First-principles data

| compound | system | functional | result |
|---|---|---|---|
| fifth intermediate in the aqueous cleavage of the Si-N bond of Si(NH2)F2-NHSiH3 (a cluster model of silicon nitride) by HF with H3PO4 | 3 further explicit waters, etchant at 1 mol/L, its parts already together, associative path; at this point: adduct | B3LYP-D4/C-PCM | Si-N distance (bond to the leaving group) 1.927 Å; Si-O distance (new bond) 1.804 Å; angle between the new bond and the bond to the leaving group 91 degrees |
| post-reaction adduct of the vapor-phase silylation Hf(N(CH3)2)4 + Si2H6 → Hf(N(CH3)2)3(SiH3) + SiH3N(CH3)2 | singlet | ωB97X-D3(BJ) | Si-N distance (bond that the reaction forms) 1.77 Å; Si-N Mayer bond order (bond that the reaction forms) 0.89 |